Calculated properties

[r2SCAN on HSE06 geometries] ferroelectric orthorhombic hafnia, N_O-H_i associate, charge -1, spin 1/2, on the O site with 3 Hf at a mean 2.10 Å, about C1 symmetry, nucleus: Hf with 6 O at 2.03 to 2.25 Å and 1 N at 2.17 Å, 3.53 Å from the atom with the most spin (remark: this charge is never the stable one; the electron may be partly the host's own): net spin within the atom's Voronoi cell = 0.004 electrons
[r2SCAN on HSE06 geometries] 4H-silicon carbide, Ti_Si-H_i associate, 4H polytype, charge 0, spin 1/2, on the quasi-cubic site of Si, about Cs symmetry, nucleus: C with 3 Si at 1.83 to 1.85 Å and 1 Ti at 1.98 Å, 1.98 Å from the atom with the most spin, mean of 2 alike (remark: this charge is never the stable one): net spin within the atom's Voronoi cell = -0.002 electrons